Calculated properties

CaAg3Ga2 (P6/mmm) was studied in r2SCAN+SOC, where its electronic density of states near the Fermi level (within about 0.4 eV) equals 0.370 states/eV per atom.
Within HSE06, neutral hydrogen at an interstitial site (H_i) in Y2Pt2Pd4B (No. 139) (36-atom cell) is found to have an electronic density of states near the Fermi level (within about 0.4 eV) of 0.307 states/eV per atom.
Within PBEsol, V3Mn2Co (No. 123) is found to have an electronic density of states near the Fermi level (within about 0.4 eV) of 0.811 states/eV per atom, a spin polarization around the Fermi energy of 25.93 % and a maximum atom-resolved spin moment of 1.102 μ_B.
Within HSEsol, La3Rh2InGa2 (No. 38) is found to have an electronic density of states near the Fermi level (within about 0.4 eV) of 0.601 states/eV per atom and a mixing enthalpy with respect to P-62m La3Rh2In3 and P-62m La3Rh2Ga3 of -15.55 meV atom⁻¹.
Within r2SCAN+rVV10, Mn substituting for Ni (next to 2 Ag, 4 Cu, 4 Ni and 2 Sn) in Ni8AgCu4Sn3 (Pmmm) (1 in 16) is found to have an electronic density of states near the Fermi level (within about 0.4 eV) of 0.468 states/eV per atom, a spin polarization around the Fermi energy of -6.75 %, a net spin magnetisation per cell of 3.868 μ_B and a maximum atom-resolved spin moment of 3.895 μ_B.
In3GeO6 (No. 36) was studied in LDA, where its electronic density of states near the Fermi level (within about 0.4 eV) equals 0.116 states/eV per atom.
Within r²SCAN, Ba3SrMg4Ag4 (No. 38) is found to have an electronic density of states near the Fermi level (within about 0.4 eV) of 0.675 states/eV per atom and a mixing enthalpy with respect to I4/mmm BaMgAg and I4/mmm SrMgAg of 0.413 meV atom⁻¹.
Within PBEsol, Hf4NiGe (I422) is found to have an electronic density of states near the Fermi level (within about 0.4 eV) of 1.060 states/eV per atom.